DFT-r2SCAN predicts that a neutral Cu antisite on the Pt site (Cu_Pt) (5-fold site) in Y2Pt3CuGa4 (P-4m2, tetragonal) (30-atom host supercell) has a N(E) within ~0.4 eV of E_F of 0.482 states/eV per atom.